We ran r2SCAN meta-GGA on Ni<sub>5</sub>AgIn<sub>9</sub> in P31m, #157 and found that its ΔH<sub>f</sub> is -0.17 eV/atom.

When CaTaIr in P4/nmm, #129 is calculated with r2SCAN meta-GGA, the ΔH<sub>f</sub> is -0.51 eV/atom.

When Ca3Mg2AgTl6Al3 in F222 is calculated with SOGGA11 (remark: doubtful: it includes the strain energy of another functional's geometry), the ΔH<sub>f</sub> is -0.25 eV/atom.

When Ga<sub>2</sub>Al<sub>2</sub>S<sub>2</sub>TeSe<sub>3</sub> in P1, #1 is calculated with r2SCAN meta-GGA, the ΔH<sub>f</sub> is -0.84 eV/atom.

We ran PET-OMat-S (machine-learned potential) on LaPd<sub>2</sub>SbP in P4/nmm, #129 and found that its ΔH<sub>f</sub> is -0.96 eV/atom.

When Na<sub>3</sub>AgAu<sub>2</sub>C<sub>6</sub> in C2/m, #12 is calculated with r2SCAN meta-GGA, the ΔH<sub>f</sub> is 0.19 eV/atom.

When TaV2Si6 in C222 is calculated with DFT (PBEsol), the ΔH<sub>f</sub> is -0.57 eV/atom.

When LaYLu<sub>4</sub>N<sub>6</sub> in C2, #5 is calculated with r2SCAN meta-GGA, the ΔH<sub>f</sub> is -1.90 eV/atom.

When RhCo<sub>2</sub>NiAl<sub>4</sub> in R-3m, #166 is calculated with r2SCAN meta-GGA (remark: doubtful: it includes the strain energy of another functional's geometry), the ΔH<sub>f</sub> is -0.74 eV/atom.

We ran MS-PBEl on MgTa<sub>4</sub>Rh<sub>5</sub> in P4/mmm, #123 (remark: doubtful: it includes the strain energy of another functional's geometry) and found that its ΔH<sub>f</sub> is -0.51 eV/atom.

We ran DFT (PBEsol) on Tl3Cd2I7 in Pbam and found that its ΔH<sub>f</sub> is -0.75 eV/atom.

We ran r²SCAN+D3(BJ) on Hf<sub>3</sub>ZrSe<sub>12</sub> in Cm, #8 and found that its ΔH<sub>f</sub> is -1.20 eV/atom.

When Li<sub>4</sub>SrBi<sub>2</sub> in R-3m, #166 is calculated with r2SCAN meta-GGA, the ΔH<sub>f</sub> is -0.80 eV/atom.

When LaPtPdGa<sub>2</sub> in P4/nmm, #129 is calculated with HSE06 hybrid DFT (remark: doubtful: it includes the strain energy of another functional's geometry), the ΔH<sub>f</sub> is -1.08 eV/atom.

We ran HSE06 hybrid DFT on TaFe<sub>4</sub>Al<sub>3</sub> in P4/mmm, #123 (remark: doubtful: it includes the strain energy of another functional's geometry) and found that its ΔH<sub>f</sub> is -0.02 eV/atom.

When CdSn<sub>5</sub>O<sub>6</sub> in Pm, #6 is calculated with MACE-MPA-0 (machine-learned potential) (remark: doubtful: it includes the strain energy of another functional's geometry), the ΔH<sub>f</sub> is -1.31 eV/atom.

We ran vdW-DF-C09 on a two-dimensional crystal of ScSbSe<sub>3</sub> in P2<sub>1</sub>/m, #11 (1L nanosheet) (remark: doubtful: it includes the strain energy of another functional's geometry) and found that its ΔH<sub>f</sub> is -0.97 eV/atom.

We ran r2SCAN meta-GGA on In<sub>8</sub>Al<sub>4</sub>P<sub>6</sub>SbAs<sub>5</sub> in Cm, #8 and found that its ΔH<sub>f</sub> is -0.42 eV/atom.

We ran PET-OMat-S (machine-learned potential) on CoNi<sub>3</sub>Cu<sub>2</sub> in P-3m1, #164 and found that its ΔH<sub>f</sub> is 0.04 eV/atom.

When BaAg<sub>2</sub>F<sub>12</sub> in P-4m2, #115 is calculated with vdW-DF-cx, the ΔH<sub>f</sub> is -1.52 eV/atom.

When Ga2Al2NP3 in R3m is calculated with DFT-LDA (remark: doubtful: it includes the strain energy of another functional's geometry), the ΔH<sub>f</sub> is -0.54 eV/atom.

When a two-dimensional crystal of 12H polytype of cadmium(II) iodide in P-3m1, #164 (1L nanosheet) is calculated with rev-vdW-DF2, the ΔH<sub>f</sub> is -0.80 eV/atom.

When TiRuSi in Pnma, #62 is calculated with DFT-LDA (remark: doubtful: it includes the strain energy of another functional's geometry), the ΔH<sub>f</sub> is -0.83 eV/atom.

We ran PBEsol+D3(BJ) on CsKCd<sub>2</sub>Sb<sub>2</sub> in P-3m1, #164 (remark: doubtful: it includes the strain energy of another functional's geometry) and found that its ΔH<sub>f</sub> is -0.32 eV/atom.

When Pd<sub>2</sub>AsTe in P2<sub>1</sub>/c, #14 is calculated with vdW-DF-cx (remark: doubtful: it includes the strain energy of another functional's geometry), the ΔH<sub>f</sub> is -0.31 eV/atom.

We ran HSE06 hybrid DFT on Tl2TeCl4I2 in I4/m and found that its ΔH<sub>f</sub> is -0.72 eV/atom.

When a two-dimensional crystal of NbMoS<sub>2</sub>Se<sub>2</sub> in C2/m, #12 (1L nanosheet) is calculated with HSE06+D3(BJ) (remark: doubtful: it includes the strain energy of another functional's geometry), the ΔH<sub>f</sub> is -0.83 eV/atom.

We ran DFT (PBEsol) on Sr<sub>4</sub>O<sub>2</sub>TeSe in Amm2, #38 and found that its ΔH<sub>f</sub> is -2.26 eV/atom.

We ran HSE06 hybrid DFT on PdAuIn<sub>2</sub> in P4/mmm, #123 (remark: doubtful: it includes the strain energy of another functional's geometry) and found that its ΔH<sub>f</sub> is -0.42 eV/atom.

We ran DFT (PBEsol) on Sc<sub>3</sub>Hf<sub>3</sub>MnTeSe in P-6, #174 and found that its ΔH<sub>f</sub> is -0.66 eV/atom.

When Mg2Hf3ZrIn2 in Fmmm is calculated with HSE06 hybrid DFT, the ΔH<sub>f</sub> is -0.11 eV/atom.

When Ag3PdAu2Sn8 in Pm is calculated with HSE06 hybrid DFT (remark: doubtful: it includes the strain energy of another functional's geometry), the ΔH<sub>f</sub> is -0.08 eV/atom.